{"compound": "CoNiGeSi", "space_group": "Pm", "system": "-2.4% uniaxial strain along [100]", "method": "DFT-PBEsol", "electronic density of states near the Fermi level (within about 0.2 eV) [states/eV per atom]": 0.312, "total energy per atom referenced to zero strain [meV/atom]": 2.216, "uniaxial stress σ (positive in tension) [GPa]": -2.396}
{"compound": "ScSbSe3", "space_group": "Immm, orthorhombic", "system": "at a pressure of 4 GPa", "method": "DFT-PBE", "electronic density of states near the Fermi level (within about 0.2 eV) [states/eV per atom]": 0.463}
{"compound": "Cu2AuAl", "space_group": "Fm-3m, cubic", "system": "at a pressure of 2.5 GPa", "method": "DFT-PBEsol", "electronic density of states near the Fermi level (within about 0.2 eV) [states/eV per atom]": 0.255, "avg. Fermi velocity vF [10⁵ m/s]": 12.53}
{"compound": "Ag", "space_group": "Fm-3m", "method": "DFT-PBEsol", "electronic density of states near the Fermi level (within about 0.2 eV) [states/eV per atom]": 0.263, "avg. Fermi velocity vF [10⁵ m/s]": 14.18}
{"compound": "NbWSi", "space_group": "P-62m, hexagonal", "system": "constrained to the NbMnSi lattice", "method": "DFT-PBE", "electronic density of states near the Fermi level (within about 0.2 eV) [states/eV per atom]": 0.383}
{"compound": "Ti2W5", "space_group": "Fmmm, orthorhombic", "system": "ε = +2% along [100], all other strain components zero", "method": "DFT-PBEsol", "electronic density of states near the Fermi level (within about 0.2 eV) [states/eV per atom]": 0.860, "total energy per atom referenced to zero strain [meV/atom]": 7.419, "uniaxial stress σ (positive in tension) [GPa]": 7.751}
{"compound": "Hf2Zr3Pb", "space_group": "P-6m2, hexagonal", "method": "DFT-PBEsol", "electronic density of states near the Fermi level (within about 0.2 eV) [states/eV per atom]": 0.760}
{"compound": "FePdPt2", "space_group": "P4/mmm, tetragonal", "method": "DFT-PBEsol", "remark": "not the ground state", "electronic density of states near the Fermi level (within about 0.2 eV) [states/eV per atom]": 1.139, "avg. Fermi velocity vF [10⁵ m/s]": 2.821, "spin polarisation near the Fermi level [%]": -42.22, "largest single-site spin moment (m_max) [μB]": 3.193}
{"compound": "WMo", "space_group": "Imma", "method": "DFT-PBEsol", "electronic density of states near the Fermi level (within about 0.2 eV) [states/eV per atom]": 0.526}
{"compound": "Hf5AlSiC3", "space_group": "R3m, rhombohedral", "method": "DFT-r2SCAN", "electronic density of states near the Fermi level (within about 0.2 eV) [states/eV per atom]": 0.300}
{"compound": "ZrVS4", "space_group": "P-6m2, hexagonal", "system": "constrained to the ZrMoS4 lattice", "method": "DFT-r2SCAN", "remark": "doubtful", "electronic density of states near the Fermi level (within about 0.2 eV) [states/eV per atom]": 0.126, "spin polarisation near the Fermi level [%]": 29.63}
{"compound": "TiPbS2Se2", "space_group": "P3m1", "method": "r2SCAN+rVV10", "electronic density of states near the Fermi level (within about 0.2 eV) [states/eV per atom]": 0.201}
{"compound": "ordered W0.75Mo0.25", "space_group": "R-3m, rhombohedral", "method": "DFT-PBE", "electronic density of states near the Fermi level (within about 0.2 eV) [states/eV per atom]": 0.488, "avg. Fermi velocity vF [10⁵ m/s]": 7.823}
{"compound": "TaSiCSn", "space_group": "Pmm2, orthorhombic", "method": "DFT-PBEsol", "electronic density of states near the Fermi level (within about 0.2 eV) [states/eV per atom]": 0.580}
{"compound": "Pb2Si3CGe4", "space_group": "R3m, rhombohedral", "system": "at a pressure of 3 GPa", "method": "DFT-PBEsol", "electronic density of states near the Fermi level (within about 0.2 eV) [states/eV per atom]": 0.242}
{"compound": "Fe2CoNi", "space_group": "P-6m2", "method": "MS2", "electronic density of states near the Fermi level (within about 0.2 eV) [states/eV per atom]": 0.947, "avg. Fermi velocity vF [10⁵ m/s]": 2.740, "spin polarisation near the Fermi level [%]": -66.60, "largest single-site spin moment (m_max) [μB]": 2.522}